1. Ni2AgCu3 (Pm): DFT-PBEsol volume 12.0 Å³ per atom